Simulation summary

Ba₂YGaTe₅ (space group Cmc2₁, no. 36); r²SCAN+rVV10; hole mass (along b): 0.34 m_e; hole mass (along a): 1.3 m_e; hole mass (along c): 1.4 m_e
Mg₂MnO₄ (space group Cmmm, no. 65); r²SCAN+U; hole mass (along c): 3.3 m_e; hole mass (along b): 5.4 m_e; hole mass (along a): 7.6 m_e
hillite (Ca₂Zn(PO₄)₂·2H₂O); DFT (r2SCAN); hole mass (at 17° from a): 1.6 m_e; hole mass (at 9° from b): 2.8 m_e; hole mass (at 13° from the normal to the ab plane): 5.5 m_e
Rb2NiSb2 (space group Cmcm); r²SCAN+rVV10; hole mass (along c): 2.2 m_e
CuHg₂AlSe₄ (space group I4̄, no. 82); r²SCAN+rVV10; hole mass (in the ab plane): 0.88 m_e; hole mass (along c): 0.84 m_e
NaPaOSe₂ (space group Cmcm, no. 63); DFT (r2SCAN); hole mass (along c): 0.42 m_e; hole mass (along a): 2.4 m_e; hole mass (along b): 5.0 m_e
C₁₅H₁₃N₃ (space group P1̄, no. 2); r²SCAN+rVV10; hole mass (along [01−1]): 16 m_e
C₇H₂F₄N₂O (space group P2₁/c, no. 14); r²SCAN+rVV10; hole mass (along a): 2.4 m_e; hole mass (along b): 30 m_e
CsTl₂PbBr₅ (space group Immm, no. 71); r²SCAN+rVV10; hole mass (along a): 0.26 m_e; hole mass (along c): 0.55 m_e; hole mass (along b): 1.7 m_e
FrLiMgTe₂ (space group I4̄m2, no. 119); r²SCAN+rVV10; hole mass (in the ab plane): 2.4 m_e; hole mass (along c): 1.5 m_e
β-HfMo₂O₈; DFT (r2SCAN); hole mass (at 10° from a): 2.5 m_e; hole mass (along b): 4.1 m_e; hole mass (at 10° from the normal to the ab plane): 6.9 m_e
C₈H₈Br₂O₆ (space group P2₁/c, no. 14); r²SCAN+rVV10; hole mass (along b): 3.6 m_e; hole mass (along c): 6.8 m_e
teepleite (Na₂[B(OH)₄]Cl); DFT (r2SCAN); hole mass (in the ab plane): 3.5 m_e; hole mass (along c): 39 m_e
MgZnSi₂As₄ (space group I4̄, no. 82); DFT (r2SCAN); hole mass (in the ab plane): 0.49 m_e; hole mass (along c): 0.30 m_e
(NH4)2C6O8N6 (space group C2/m); r²SCAN+rVV10; hole mass (at 16° from [10−1]): 0.99 m_e; hole mass (along b): 1.4 m_e; hole mass (at 31° from [101]): 2.5 m_e
C₁₁H₁₈Cl₃N₂NbO₂ (space group P1̄, no. 2); r²SCAN+rVV10; hole mass (along b): 3.6 m_e
BaCo₂(PO₄)₂·H₂O (space group C2, no. 5); r²SCAN+U; hole mass (along b): 16 m_e; hole mass (at 3° from the normal to the bc plane): 26 m_e
Ba2Mg12Sn7 (space group P-3); DFT (r2SCAN); hole mass (in the ab plane): 0.64 m_e; hole mass (along c): 0.14 m_e
NaFePO₄ (space group Pnma, no. 62); r²SCAN+U; hole mass (along b): 9.8 m_e
Sc₂VTe₄ (space group Cm, no. 8); r²SCAN+rVV10; hole mass (at 14° from [10−1]): 0.38 m_e; hole mass (across that direction): 1.2 m_e
La3YFe4O12 (space group Pm); r²SCAN+U; hole mass (at 22° from [101]): 1.0 m_e; hole mass (at 22° from a): 1.6 m_e; hole mass (along b): 2.3 m_e
C7H3N2O6Rb (space group C2/c); r²SCAN+rVV10; hole mass (along c): 15 m_e
BiCu2O2(PO4) (space group Pnma); DFT (r2SCAN); hole mass (along c): 4.3 m_e; hole mass (along b): 5.3 m_e; hole mass (along a): 15 m_e
KSF₅ (space group Cc, no. 9); DFT (r2SCAN); hole mass (at 19° from [10−1]): 10 m_e; hole mass (at 10° from [101]): 15 m_e; hole mass (along b): 17 m_e
Fr₂Rb₅O₂Br₃ (space group I4/mmm, no. 139); r²SCAN+rVV10; hole mass (in the ab plane): 1.1 m_e
Ra2OsO5(OH) (space group Cm); DFT (r2SCAN); hole mass (along b): 6.0 m_e; hole mass (along a): 7.6 m_e
RbAu₂As (space group Cmcm, no. 63); r²SCAN+rVV10; hole mass (along a): 0.45 m_e; hole mass (along c): 0.56 m_e; hole mass (along b): 3.4 m_e
CaMnZnH₆ (space group P6₃/mmc, no. 194); DFT (r2SCAN); hole mass (in the ab plane): 0.99 m_e; hole mass (along c): 0.94 m_e
K3NdAc2Te6 (space group C2/m); r²SCAN+rVV10; hole mass (at 23° from [101]): 0.61 m_e; hole mass (along b): 0.62 m_e; hole mass (at 19° from [10−1]): 2.1 m_e
Cs₃Sn₂I₂Cl₅ (space group I4/mmm, no. 139); r²SCAN+rVV10; hole mass (in the ab plane): 0.17 m_e
C₇H₁₆N₂O₉ (space group P2₁2₁2, no. 18); r²SCAN+rVV10; hole mass (along c): 1.6 m_e; hole mass (along b): 19 m_e; hole mass (along a): 42 m_e
C10H16N4Se3 (space group P21); r²SCAN+rVV10; hole mass (at 4° from a): 3.4 m_e; hole mass (along b): 8.0 m_e; hole mass (at 4° from the normal to the ab plane): 40 m_e